First-principles data

| compound | symmetry | system | method | remark | calculated E_gap [eV] |
|---|---|---|---|---|---|
| ordered RuAl₀.₅Ga₀.₅ | P4/mmm | - | HSE06 hybrid DFT | - | 0.00 |
| Nb₂WSi₂ | P4/mbm | - | DFT (PBEsol) | - | 0.00 |
| Nb6PdAu | Pm-3 | - | HSE03 | - | 0.00 |
| B3PAsSb | Cm | +0.8% uniaxial strain along [100] | DD-RSH-CAM | - | 1.22 |
| CdBeO₂ | I4̄2d | uniaxial strain ε = +1% along [100] | GLLB-SC | - | 3.03 |
| zinc-blende GeC | F-43m | - | DD-r²SCANH+SOC | - | 2.60 |
| Bi₂RuFeLa₆ | R3m | - | r2SCAN meta-GGA | - | 0.00 |
| AgGeNO | Pmmn | - | HSE06 hybrid DFT | doubtful: it relaxed to a cell whose proportions differ from the given one's by over 8% | 0.00 |